Calculated properties

Formula & System & Theory & Shortest Al_ads–Zn_surf bond distance [Å] & Shortest Al_ads–S_surf bond distance [Å] & Shortest C_ads–Zn_surf bond distance [Å] & Largest adsorption-induced change in Al-C bond length [Å] \\
\hline
AlMe3 adsorbed on bare zinc-blende ZnS(110) & molecular adsorption, coverage 0.82 nm⁻² & r2SCAN+rVV10 & 2.80 & 2.35 & 2.28 & 0.091 \\